Relaxed structures from a DFT study of the etch step (*N)2SiF2 + CF4(g) → (*N)SiF3 + *N(CF3) (CF4 breaking the Si-N back bond; once the site has reacted with 1 HF; the site also has a dative bond to *NH2) on β-Si3N4(0001) with 6.0 F and 6.0 NH per nm²

They can include metastable forms, forms that only their symmetry keeps from distorting, and reference structures, such as a clean host or a free molecule. Many lattices were held, and may come from another functional. Learned potentials proposed many of the starting structures, and made any amorphous part.

A slab (1 C, 14 F, 28 H, 60 N and 45 Si atoms), relaxed in r2SCAN+rVV10 with the first 60 atoms held:
148
Lattice="13.1581 0 0 -6.5791 11.3953 0 0 0 25" pbc="T T F"
H 10.907 0.976 6
H 6.859 1.361 6
H 1.971 1.461 6
H 4.328 4.775 6
H 0.28 5.159 6
H 8.55 5.26 6
H -2.251 8.573 6
H 6.859 8.958 6
H 1.971 9.058 6
H 4.546 1.866 6.36
H -0.657 2.727 6.36
H 9.269 3.005 6.359
H -2.033 5.664 6.36
H 5.922 6.525 6.36
H 2.689 6.803 6.359
H 4.546 9.463 6.36
H -0.657 10.323 6.36
H -3.89 10.602 6.359
N 8.772 0 7.197
Si 10.487 0.212 7.197
Si 7.731 1.379 7.197
Si 1.52 2.207 7.197
N -0.203 2.392 7.197
N 4.609 2.426 7.197
N 8.752 2.779 7.197
N 2.193 3.798 7.197
Si 3.908 4.011 7.197
Si 1.152 5.177 7.197
Si 8.099 6.006 7.197
N -1.97 6.225 7.197
N 6.376 6.191 7.197
N 2.173 6.577 7.197
N -4.386 7.597 7.197
Si -2.672 7.809 7.197
Si 7.731 8.975 7.197
Si 1.52 9.804 7.197
N -0.203 9.989 7.197
N 4.609 10.023 7.197
N -4.406 10.375 7.197
N 4.386 0 8.649
N 10.985 1.02 8.649
N 1.97 1.372 8.649
N 6.783 1.406 8.649
Si 5.059 1.591 8.649
Si -1.152 2.42 8.649
Si 9.251 3.586 8.649
N -2.193 3.799 8.649
N 4.406 4.818 8.649
N 0.203 5.205 8.649
N 8.549 5.171 8.649
Si -1.52 5.389 8.649
Si 5.427 6.218 8.649
Si 2.672 7.384 8.649
N 4.386 7.597 8.649
N -2.173 8.617 8.649
N 1.97 8.969 8.649
N 6.782 9.003 8.649
Si 5.059 9.188 8.649
Si -1.152 10.017 8.649
Si -3.908 11.183 8.649
Si 10.491 0.19 10.082
Si 7.746 1.372 10.084
Si 1.512 2.186 10.144
N -0.221 2.394 10.09
N 4.629 2.424 10.099
N 8.761 2.786 10.101
N 2.194 3.78 10.111
Si 3.905 4.002 10.088
Si 1.165 5.163 10.088
Si 8.089 6.016 10.088
N -1.942 6.224 10.106
N 6.363 6.193 10.099
N 2.164 6.588 10.102
N -4.382 7.6 10.102
Si -2.667 7.808 10.094
Si 7.744 8.992 10.092
Si 1.504 9.799 10.094
N -0.22 9.984 10.104
N 4.627 10.01 10.104
N -4.402 10.401 10.113
N 2.202 11.384 10.101
N 10.962 1.019 11.532
N 6.81 1.336 11.521
Si -1.21 2.428 11.49
N 4.341 4.867 11.509
N 0.224 5.107 11.543
N 8.568 5.196 11.531
N -2.213 8.639 11.536
N 1.981 8.982 11.54
N 6.792 8.958 11.532
N 1.914 1.379 11.619
Si 5.102 1.613 11.566
Si 9.228 3.605 11.565
Si -1.488 5.4 11.568
Si 5.414 6.214 11.56
Si 2.658 7.387 11.57
Si 5.08 9.179 11.567
Si -1.173 10.026 11.569
Si -3.924 11.217 11.599
N 4.386 0.029 11.665
N 10.953 3.816 11.655
N 4.378 7.601 11.673
N -0.205 2.362 12.945
N 4.827 2.631 12.91
N 8.698 2.729 12.936
N 6.435 6.156 12.933
N -1.946 6.309 12.941
N 2.104 6.518 12.945
N -0.157 9.953 12.948
N 4.62 10.098 12.938
Si 10.437 0.208 12.964
Si 7.725 1.342 12.972
Si 3.925 4.053 12.965
Si 1.194 5.095 12.973
Si 8.118 6.01 12.977
Si -2.692 7.832 12.978
Si 7.724 8.925 12.979
Si 1.525 9.799 12.983
N -4.477 10.314 12.955
N 8.777 7.581 13.132
N 2.183 11.379 13.129
N 2.241 3.752 13.172
Si 1.71 2.101 13.276
H -0.525 1.554 13.486
H -0.476 3.116 13.583
H 4.819 2.1 13.773
H 9.086 3.053 13.814
H -1.904 5.798 13.815
H 5.962 6.374 13.803
H 2.576 6.777 13.805
H 4.639 9.573 13.806
H -0.622 10.216 13.81
H -4.008 10.581 13.814
F 2.977 1.22 13.867
F 10.942 1.043 14.237
F 4.356 4.944 14.221
F 0.163 5.01 14.201
F 8.612 5.179 14.248
F 6.75 8.887 14.244
F 6.79 1.312 14.263
F -2.238 8.663 14.261
F 2.033 8.982 14.255
F 1.062 1.89 14.787
F 2.277 5.557 16.125
F 3.005 3.54 16.435
C 2.211 4.483 16.911
F 0.966 4.047 16.955
F 2.607 4.821 18.131

A slab (1 C, 14 F, 28 H, 60 N and 45 Si atoms), relaxed in r2SCAN+rVV10 with the first 60 atoms held:
148
Lattice="13.1581 0 0 -6.5791 11.3953 0 0 0 25" pbc="T T F"
H 10.907 0.976 6
H 6.859 1.361 6
H 1.971 1.461 6
H 4.328 4.775 6
H 0.28 5.159 6
H 8.55 5.26 6
H -2.251 8.573 6
H 6.859 8.958 6
H 1.971 9.058 6
H 4.546 1.866 6.36
H -0.657 2.727 6.36
H 9.269 3.005 6.359
H -2.033 5.664 6.36
H 5.922 6.525 6.36
H 2.689 6.803 6.359
H 4.546 9.463 6.36
H -0.657 10.323 6.36
H -3.89 10.602 6.359
N 8.772 0 7.197
Si 10.487 0.212 7.197
Si 7.731 1.379 7.197
Si 1.52 2.207 7.197
N -0.203 2.392 7.197
N 4.609 2.426 7.197
N 8.752 2.779 7.197
N 2.193 3.798 7.197
Si 3.908 4.011 7.197
Si 1.152 5.177 7.197
Si 8.099 6.006 7.197
N -1.97 6.225 7.197
N 6.376 6.191 7.197
N 2.173 6.577 7.197
N -4.386 7.597 7.197
Si -2.672 7.809 7.197
Si 7.731 8.975 7.197
Si 1.52 9.804 7.197
N -0.203 9.989 7.197
N 4.609 10.023 7.197
N -4.406 10.375 7.197
N 4.386 0 8.649
N 10.985 1.02 8.649
N 1.97 1.372 8.649
N 6.783 1.406 8.649
Si 5.059 1.591 8.649
Si -1.152 2.42 8.649
Si 9.251 3.586 8.649
N -2.193 3.799 8.649
N 4.406 4.818 8.649
N 0.203 5.205 8.649
N 8.549 5.171 8.649
Si -1.52 5.389 8.649
Si 5.427 6.218 8.649
Si 2.672 7.384 8.649
N 4.386 7.597 8.649
N -2.173 8.617 8.649
N 1.97 8.969 8.649
N 6.782 9.003 8.649
Si 5.059 9.188 8.649
Si -1.152 10.017 8.649
Si -3.908 11.183 8.649
N 8.758 0.024 10.089
Si 10.473 0.214 10.088
Si 7.727 1.41 10.1
N -0.222 2.405 10.11
N 4.616 2.418 10.095
N 8.749 2.816 10.112
Si 3.902 3.998 10.109
Si 1.166 5.172 10.111
Si 8.086 5.996 10.092
N -1.929 6.221 10.113
N 6.357 6.163 10.104
N 2.168 6.597 10.105
N 8.777 7.574 10.098
Si -2.67 7.799 10.086
Si 7.738 8.95 10.08
Si 1.514 9.832 10.075
N -0.21 9.979 10.092
N 4.615 10.029 10.098
N -4.346 10.308 10.059
Si 1.518 2.159 10.158
N 2.188 3.778 10.176
N 10.85 1.092 11.528
N 1.984 1.276 11.526
N 6.772 1.421 11.542
Si -1.203 2.407 11.527
N 8.596 5.214 11.538
Si 2.673 7.462 11.534
N -2.212 8.642 11.526
N 6.779 8.902 11.513
N 2 9.041 11.513
Si -3.825 11.171 11.454
Si 5.051 1.607 11.573
Si 9.241 3.613 11.585
N 4.343 4.84 11.566
N 0.249 5.176 11.599
Si -1.489 5.402 11.586
Si 5.413 6.222 11.57
N 4.387 7.612 11.643
Si 5.066 9.209 11.569
Si -1.124 9.99 11.563
N -2.181 3.816 11.698
N -2.145 11.378 11.663
F 13.115 0.022 11.921
N -0.085 2.313 12.935
N 4.49 2.481 12.926
H 0.628 3.048 12.936
N 6.462 6.198 12.921
N -1.985 6.316 12.944
N 2.099 6.716 12.947
Si 7.692 8.936 12.95
N -0.131 9.92 12.944
N 4.486 10.082 12.925
N -4.531 10.429 12.92
Si 10.408 0.252 12.967
Si 0.971 0.75 13.023
Si 7.689 1.397 12.998
N 8.655 2.789 12.964
Si 3.924 4.058 13.043
Si 8.142 6.053 12.968
Si -2.681 7.849 12.971
Si 1.558 9.837 12.979
N 8.725 0.041 13.132
Si 1.135 5.366 13.066
N -4.369 7.645 13.117
H 4.092 1.868 13.633
N 2.233 4.104 13.623
H -3.877 10.486 13.702
H -0.595 2.396 13.816
H 9.099 3.064 13.833
H -1.982 5.795 13.813
H 5.998 6.379 13.804
H 2.641 6.931 13.778
H 4.585 9.603 13.814
H -0.595 10.202 13.801
F 2.143 1.301 14.043
F 10.868 1.17 14.19
F 4.606 4.892 14.225
F -2.254 8.733 14.23
F 6.731 8.898 14.211
F 0.113 0.172 14.293
F 6.724 1.367 14.26
F 8.642 5.261 14.258
F 0.079 5.385 14.254
F 2.056 9.054 14.274
C 2.164 3.879 15.027
F 1.023 3.286 15.418
F 3.18 3.116 15.468
F 2.241 5.038 15.743

A slab (1 C, 14 F, 28 H, 60 N and 45 Si atoms), relaxed in r2SCAN+rVV10 with the first 60 atoms held:
148
Lattice="13.1581 0 0 -6.5791 11.3953 0 0 0 25" pbc="T T F"
H 10.907 0.976 6
H 6.859 1.361 6
H 1.971 1.461 6
H 4.328 4.775 6
H 0.28 5.159 6
H 8.55 5.26 6
H -2.251 8.573 6
H 6.859 8.958 6
H 1.971 9.058 6
H 4.546 1.866 6.36
H -0.657 2.727 6.36
H 9.269 3.005 6.359
H -2.033 5.664 6.36
H 5.922 6.525 6.36
H 2.689 6.803 6.359
H 4.546 9.463 6.36
H -0.657 10.323 6.36
H -3.89 10.602 6.359
N 8.772 0 7.197
Si 10.487 0.212 7.197
Si 7.731 1.379 7.197
Si 1.52 2.207 7.197
N -0.203 2.392 7.197
N 4.609 2.426 7.197
N 8.752 2.779 7.197
N 2.193 3.798 7.197
Si 3.908 4.011 7.197
Si 1.152 5.177 7.197
Si 8.099 6.006 7.197
N -1.97 6.225 7.197
N 6.376 6.191 7.197
N 2.173 6.577 7.197
N -4.386 7.597 7.197
Si -2.672 7.809 7.197
Si 7.731 8.975 7.197
Si 1.52 9.804 7.197
N -0.203 9.989 7.197
N 4.609 10.023 7.197
N -4.406 10.375 7.197
N 4.386 0 8.649
N 10.985 1.02 8.649
N 1.97 1.372 8.649
N 6.783 1.406 8.649
Si 5.059 1.591 8.649
Si -1.152 2.42 8.649
Si 9.251 3.586 8.649
N -2.193 3.799 8.649
N 4.406 4.818 8.649
N 0.203 5.205 8.649
N 8.549 5.171 8.649
Si -1.52 5.389 8.649
Si 5.427 6.218 8.649
Si 2.672 7.384 8.649
N 4.386 7.597 8.649
N -2.173 8.617 8.649
N 1.97 8.969 8.649
N 6.782 9.003 8.649
Si 5.059 9.188 8.649
Si -1.152 10.017 8.649
Si -3.908 11.183 8.649
Si 10.49 0.189 10.08
Si 7.746 1.372 10.084
Si 1.512 2.186 10.144
N -0.221 2.394 10.091
N 4.629 2.424 10.1
N 8.761 2.785 10.101
N 2.195 3.78 10.108
Si 3.906 4.002 10.088
Si 1.166 5.162 10.088
Si 8.089 6.015 10.088
N -1.942 6.223 10.107
N 6.364 6.192 10.099
N 2.164 6.587 10.102
N -4.382 7.599 10.101
Si -2.667 7.807 10.094
Si 7.745 8.991 10.091
Si 1.504 9.799 10.094
N -0.22 9.983 10.104
N 4.626 10.01 10.104
N -4.402 10.401 10.112
N 2.201 11.384 10.098
N 10.959 1.02 11.529
N 6.808 1.335 11.52
Si -1.209 2.425 11.491
N 4.344 4.866 11.51
N 0.224 5.105 11.543
N 8.57 5.194 11.53
N -2.213 8.637 11.536
N 1.983 8.982 11.539
N 6.792 8.954 11.529
N 1.916 1.381 11.62
Si 5.1 1.611 11.566
Si 9.228 3.603 11.565
Si -1.488 5.398 11.569
Si 5.416 6.214 11.56
Si 2.66 7.388 11.57
Si 5.081 9.18 11.568
Si -1.174 10.025 11.569
Si -3.926 11.217 11.598
N 4.384 0.026 11.666
N -2.203 3.814 11.66
N 4.379 7.602 11.674
N -0.203 2.347 12.95
N 4.821 2.626 12.912
N 8.694 2.727 12.935
N 6.437 6.149 12.933
N -1.94 6.309 12.943
N 2.103 6.52 12.944
N -0.158 9.95 12.948
N 4.628 10.105 12.939
N -4.481 10.309 12.95
Si 10.434 0.211 12.961
Si 7.723 1.34 12.972
Si 3.926 4.053 12.965
Si 1.196 5.095 12.972
Si 8.121 6.005 12.978
Si -2.69 7.83 12.979
Si 7.727 8.917 12.973
Si 1.524 9.797 12.982
N 8.78 7.575 13.129
N 2.181 11.377 13.124
N 2.243 3.754 13.158
Si 1.712 2.108 13.277
H -0.515 1.527 13.478
H -0.48 3.09 13.597
H 4.812 2.094 13.775
H 9.08 3.052 13.814
H -1.879 5.805 13.82
H 5.965 6.366 13.803
H 2.571 6.784 13.804
H 4.66 9.586 13.811
H -0.622 10.207 13.812
H -4.015 10.575 13.81
F 2.962 1.208 13.871
F 10.926 1.061 14.227
F 4.343 4.939 14.229
F 0.178 5.015 14.21
F 8.616 5.172 14.246
F 6.747 8.862 14.235
F 6.789 1.307 14.263
F -2.239 8.662 14.262
F 2.033 8.982 14.254
F 1.077 1.947 14.804
F 6.2 11.118 15.828
F -4.843 10.649 15.977
C -5.968 10.83 16.659
F 6.898 9.715 17.315
F 0.772 0.425 17.518

A slab (1 C, 14 F, 28 H, 60 N and 45 Si atoms), relaxed in r2SCAN+rVV10 with the first 60 atoms held:
148
Lattice="13.1581 0 0 -6.5791 11.3953 0 0 0 25" pbc="T T F"
H 10.907 0.976 6
H 6.859 1.361 6
H 1.971 1.461 6
H 4.328 4.775 6
H 0.28 5.159 6
H 8.55 5.26 6
H -2.251 8.573 6
H 6.859 8.958 6
H 1.971 9.058 6
H 4.546 1.866 6.36
H -0.657 2.727 6.36
H 9.269 3.005 6.359
H -2.033 5.664 6.36
H 5.922 6.525 6.36
H 2.689 6.803 6.359
H 4.546 9.463 6.36
H -0.657 10.323 6.36
H -3.89 10.602 6.359
N 8.772 0 7.197
Si 10.487 0.212 7.197
Si 7.731 1.379 7.197
Si 1.52 2.207 7.197
N -0.203 2.392 7.197
N 4.609 2.426 7.197
N 8.752 2.779 7.197
N 2.193 3.798 7.197
Si 3.908 4.011 7.197
Si 1.152 5.177 7.197
Si 8.099 6.006 7.197
N -1.97 6.225 7.197
N 6.376 6.191 7.197
N 2.173 6.577 7.197
N -4.386 7.597 7.197
Si -2.672 7.809 7.197
Si 7.731 8.975 7.197
Si 1.52 9.804 7.197
N -0.203 9.989 7.197
N 4.609 10.023 7.197
N -4.406 10.375 7.197
N 4.386 0 8.649
N 10.985 1.02 8.649
N 1.97 1.372 8.649
N 6.783 1.406 8.649
Si 5.059 1.591 8.649
Si -1.152 2.42 8.649
Si 9.251 3.586 8.649
N -2.193 3.799 8.649
N 4.406 4.818 8.649
N 0.203 5.205 8.649
N 8.549 5.171 8.649
Si -1.52 5.389 8.649
Si 5.427 6.218 8.649
Si 2.672 7.384 8.649
N 4.386 7.597 8.649
N -2.173 8.617 8.649
N 1.97 8.969 8.649
N 6.782 9.003 8.649
Si 5.059 9.188 8.649
Si -1.152 10.017 8.649
Si -3.908 11.183 8.649
Si 10.491 0.19 10.082
Si 7.747 1.371 10.084
Si 1.511 2.186 10.145
N -0.222 2.395 10.09
N 4.629 2.424 10.099
N 8.761 2.786 10.101
N 2.194 3.779 10.111
Si 3.905 4.002 10.088
Si 1.165 5.162 10.089
Si 8.088 6.016 10.088
N -1.941 6.225 10.106
N 6.363 6.192 10.099
N 2.164 6.587 10.101
N -4.382 7.6 10.102
Si -2.667 7.808 10.094
Si 7.745 8.992 10.092
Si 1.505 9.799 10.094
N -0.22 9.983 10.104
N 4.627 10.01 10.104
N -4.401 10.401 10.113
N 2.202 11.383 10.099
N 10.962 1.019 11.532
N 6.811 1.334 11.521
Si -1.211 2.429 11.49
N 4.34 4.866 11.509
N 0.224 5.105 11.543
N 8.567 5.196 11.53
N -2.213 8.639 11.536
N 1.983 8.982 11.539
N 6.793 8.958 11.532
N 1.914 1.379 11.62
Si 5.103 1.613 11.565
Si 9.227 3.605 11.565
Si -1.488 5.4 11.569
Si 5.414 6.213 11.559
Si 2.659 7.387 11.569
Si 5.081 9.178 11.566
Si -1.173 10.026 11.569
Si -3.923 11.217 11.599
N 4.387 0.028 11.665
N 10.952 3.817 11.655
N 4.378 7.6 11.671
N -0.206 2.364 12.946
N 4.828 2.631 12.91
N 8.697 2.728 12.935
N 6.436 6.155 12.933
N -1.945 6.31 12.941
N 2.105 6.517 12.942
N -0.156 9.952 12.948
N 4.622 10.097 12.938
Si 10.439 0.207 12.963
Si 7.726 1.34 12.972
Si 3.925 4.051 12.965
Si 1.195 5.094 12.974
Si 8.119 6.01 12.977
Si -2.692 7.832 12.978
Si 7.725 8.926 12.979
Si 1.526 9.797 12.982
N -4.476 10.314 12.956
N 8.777 7.58 13.131
N 2.185 11.377 13.127
N 2.24 3.75 13.176
Si 1.71 2.098 13.277
H -0.525 1.554 13.483
H -0.477 3.116 13.585
H 4.821 2.1 13.773
H 9.079 3.056 13.815
H -1.887 5.805 13.818
H 5.963 6.373 13.803
H 2.573 6.777 13.804
H 4.645 9.573 13.806
H -0.62 10.212 13.811
H -4.011 10.584 13.816
F 2.98 1.22 13.867
F 10.943 1.042 14.236
F 4.352 4.943 14.221
F 0.167 5.018 14.205
F 8.615 5.176 14.245
F 6.753 8.89 14.245
F 6.791 1.307 14.263
F -2.237 8.661 14.262
F 2.033 8.98 14.254
F 1.06 1.874 14.785
F 2.346 5.956 16.087
F 1.351 4.16 16.774
F 3.501 4.328 16.932
C 2.356 4.985 17.001
F 2.228 5.529 18.203

A slab (1 C, 14 F, 28 H, 60 N and 45 Si atoms), relaxed in r2SCAN+rVV10 with the first 60 atoms held:
148
Lattice="13.1581 0 0 -6.5791 11.3953 0 0 0 25" pbc="T T F"
H 10.907 0.976 6
H 6.859 1.361 6
H 1.971 1.461 6
H 4.328 4.775 6
H 0.28 5.159 6
H 8.55 5.26 6
H -2.251 8.573 6
H 6.859 8.958 6
H 1.971 9.058 6
H 4.546 1.866 6.36
H -0.657 2.727 6.36
H 9.269 3.005 6.359
H -2.033 5.664 6.36
H 5.922 6.525 6.36
H 2.689 6.803 6.359
H 4.546 9.463 6.36
H -0.657 10.323 6.36
H -3.89 10.602 6.359
N 8.772 0 7.197
Si 10.487 0.212 7.197
Si 7.731 1.379 7.197
Si 1.52 2.207 7.197
N -0.203 2.392 7.197
N 4.609 2.426 7.197
N 8.752 2.779 7.197
N 2.193 3.798 7.197
Si 3.908 4.011 7.197
Si 1.152 5.177 7.197
Si 8.099 6.006 7.197
N -1.97 6.225 7.197
N 6.376 6.191 7.197
N 2.173 6.577 7.197
N -4.386 7.597 7.197
Si -2.672 7.809 7.197
Si 7.731 8.975 7.197
Si 1.52 9.804 7.197
N -0.203 9.989 7.197
N 4.609 10.023 7.197
N -4.406 10.375 7.197
N 4.386 0 8.649
N 10.985 1.02 8.649
N 1.97 1.372 8.649
N 6.783 1.406 8.649
Si 5.059 1.591 8.649
Si -1.152 2.42 8.649
Si 9.251 3.586 8.649
N -2.193 3.799 8.649
N 4.406 4.818 8.649
N 0.203 5.205 8.649
N 8.549 5.171 8.649
Si -1.52 5.389 8.649
Si 5.427 6.218 8.649
Si 2.672 7.384 8.649
N 4.386 7.597 8.649
N -2.173 8.617 8.649
N 1.97 8.969 8.649
N 6.782 9.003 8.649
Si 5.059 9.188 8.649
Si -1.152 10.017 8.649
Si -3.908 11.183 8.649
Si 10.492 0.19 10.082
Si 7.747 1.371 10.084
Si 1.51 2.186 10.143
N -0.222 2.396 10.089
N 4.631 2.425 10.1
N 8.76 2.786 10.101
N 2.194 3.778 10.111
Si 3.905 4.003 10.089
Si 1.165 5.162 10.089
Si 8.088 6.016 10.089
N -1.941 6.225 10.106
N 6.362 6.191 10.1
N 2.164 6.586 10.101
N -4.382 7.599 10.102
Si -2.667 7.808 10.094
Si 7.745 8.99 10.092
Si 1.505 9.799 10.094
N -0.219 9.984 10.104
N 4.627 10.01 10.104
N -4.399 10.398 10.112
N 2.203 11.383 10.099
N 10.964 1.021 11.531
N 6.813 1.334 11.521
Si -1.212 2.432 11.488
N 4.337 4.867 11.513
N 0.224 5.105 11.544
N 8.566 5.197 11.531
N -2.213 8.64 11.536
N 1.983 8.98 11.539
N 6.794 8.958 11.533
N 1.911 1.373 11.615
Si 5.106 1.615 11.566
Si 9.226 3.606 11.565
Si -1.488 5.401 11.568
Si 5.413 6.212 11.561
Si 2.66 7.386 11.57
Si 5.081 9.178 11.566
Si -1.172 10.027 11.569
Si -3.92 11.214 11.597
N 4.388 0.03 11.664
N 10.951 3.819 11.652
N 4.379 7.601 11.671
N -0.207 2.374 12.942
N 4.838 2.637 12.91
N 8.698 2.728 12.936
N 6.433 6.152 12.936
N -1.944 6.311 12.941
N 2.107 6.512 12.943
N -0.154 9.953 12.947
N 4.623 10.097 12.938
Si 10.442 0.208 12.964
Si 7.728 1.34 12.972
Si 3.922 4.049 12.969
Si 1.197 5.089 12.972
Si 8.117 6.009 12.979
Si -2.692 7.833 12.979
Si 7.727 8.927 12.98
Si 1.527 9.798 12.982
N -4.473 10.314 12.956
N 8.777 7.58 13.13
N 2.187 11.378 13.126
N 2.237 3.74 13.169
Si 1.711 2.087 13.265
H -0.531 1.571 13.486
H -0.472 3.133 13.575
H 4.836 2.106 13.773
H 9.082 3.056 13.815
H -1.886 5.806 13.819
H 5.96 6.368 13.806
H 2.575 6.776 13.804
H 4.651 9.576 13.807
H -0.619 10.213 13.811
H -4.015 10.592 13.817
F 2.995 1.229 13.856
F 10.947 1.042 14.236
F 4.335 4.938 14.234
F 0.177 5.02 14.211
F 8.613 5.176 14.247
F 6.755 8.894 14.246
F 6.794 1.307 14.263
F -2.236 8.661 14.262
F 2.034 8.98 14.253
F 1.051 1.809 14.761
F 2.124 3.993 16.373
F 0.044 3.559 16.803
C 1.28 3.516 17.277
F 1.603 2.271 17.578
F 1.351 4.265 18.373

A slab (1 C, 14 F, 28 H, 60 N and 45 Si atoms), relaxed in r2SCAN+rVV10 with the first 60 atoms held:
148
Lattice="13.1581 0 0 -6.5791 11.3953 0 0 0 25" pbc="T T F"
H 10.907 0.976 6
H 6.859 1.361 6
H 1.971 1.461 6
H 4.328 4.775 6
H 0.28 5.159 6
H 8.55 5.26 6
H -2.251 8.573 6
H 6.859 8.958 6
H 1.971 9.058 6
H 4.546 1.866 6.36
H -0.657 2.727 6.36
H 9.269 3.005 6.359
H -2.033 5.664 6.36
H 5.922 6.525 6.36
H 2.689 6.803 6.359
H 4.546 9.463 6.36
H -0.657 10.323 6.36
H -3.89 10.602 6.359
N 8.772 0 7.197
Si 10.487 0.212 7.197
Si 7.731 1.379 7.197
Si 1.52 2.207 7.197
N -0.203 2.392 7.197
N 4.609 2.426 7.197
N 8.752 2.779 7.197
N 2.193 3.798 7.197
Si 3.908 4.011 7.197
Si 1.152 5.177 7.197
Si 8.099 6.006 7.197
N -1.97 6.225 7.197
N 6.376 6.191 7.197
N 2.173 6.577 7.197
N -4.386 7.597 7.197
Si -2.672 7.809 7.197
Si 7.731 8.975 7.197
Si 1.52 9.804 7.197
N -0.203 9.989 7.197
N 4.609 10.023 7.197
N -4.406 10.375 7.197
N 4.386 0 8.649
N 10.985 1.02 8.649
N 1.97 1.372 8.649
N 6.783 1.406 8.649
Si 5.059 1.591 8.649
Si -1.152 2.42 8.649
Si 9.251 3.586 8.649
N -2.193 3.799 8.649
N 4.406 4.818 8.649
N 0.203 5.205 8.649
N 8.549 5.171 8.649
Si -1.52 5.389 8.649
Si 5.427 6.218 8.649
Si 2.672 7.384 8.649
N 4.386 7.597 8.649
N -2.173 8.617 8.649
N 1.97 8.969 8.649
N 6.782 9.003 8.649
Si 5.059 9.188 8.649
Si -1.152 10.017 8.649
Si -3.908 11.183 8.649
N 8.758 0.023 10.09
Si 10.473 0.214 10.088
Si 7.727 1.409 10.1
N -0.222 2.404 10.11
N 4.617 2.419 10.095
N 8.75 2.815 10.111
Si 3.902 3.998 10.109
Si 1.167 5.172 10.111
Si 8.085 5.997 10.091
N -1.928 6.221 10.113
N 6.357 6.164 10.104
N 2.169 6.596 10.105
N 8.777 7.574 10.098
Si -2.67 7.798 10.086
Si 7.739 8.95 10.08
Si 1.513 9.832 10.075
N -0.21 9.98 10.091
N 4.616 10.029 10.098
N -4.346 10.309 10.06
Si 1.518 2.159 10.158
N 2.188 3.777 10.176
N 10.852 1.09 11.529
N 1.983 1.276 11.527
N 6.773 1.42 11.541
Si -1.202 2.406 11.528
N 8.597 5.214 11.536
Si 2.673 7.461 11.534
N -2.211 8.642 11.526
N 6.78 8.902 11.512
N 2 9.041 11.512
Si -3.825 11.171 11.455
Si 5.051 1.608 11.573
Si 9.242 3.613 11.584
N 4.341 4.84 11.566
N 0.249 5.175 11.599
Si -1.489 5.401 11.585
Si 5.414 6.221 11.57
N 4.387 7.612 11.644
Si 5.067 9.209 11.568
Si -1.124 9.991 11.562
N -2.181 3.815 11.698
N -2.144 11.379 11.662
F 13.115 0.02 11.928
N -0.085 2.313 12.937
N 4.491 2.483 12.927
H 0.627 3.05 12.938
N 6.464 6.196 12.92
N -1.985 6.316 12.942
N 2.097 6.716 12.947
Si 7.693 8.937 12.95
N -0.13 9.921 12.944
N 4.486 10.081 12.925
N -4.528 10.428 12.921
Si 10.409 0.252 12.968
Si 0.972 0.752 13.027
Si 7.689 1.395 12.997
N 8.654 2.788 12.962
Si 3.923 4.059 13.044
Si 8.145 6.053 12.966
Si -2.679 7.849 12.971
Si 1.559 9.837 12.977
N 8.726 0.04 13.133
Si 1.134 5.365 13.067
N -4.368 7.645 13.117
H 4.098 1.869 13.636
N 2.232 4.105 13.626
H -3.874 10.484 13.703
H -0.596 2.397 13.817
H 9.093 3.067 13.832
H -1.988 5.792 13.81
H 6 6.378 13.802
H 2.644 6.927 13.775
H 4.551 9.587 13.807
H -0.592 10.206 13.801
F 2.147 1.304 14.042
F 10.869 1.17 14.19
F 4.605 4.896 14.223
F -2.249 8.729 14.231
F 6.73 8.897 14.209
F 0.117 0.175 14.298
F 6.722 1.364 14.258
F 8.649 5.258 14.253
F 0.077 5.383 14.255
F 2.061 9.053 14.271
C 2.164 3.878 15.03
F 1.024 3.282 15.42
F 3.183 3.118 15.468
F 2.239 5.035 15.748
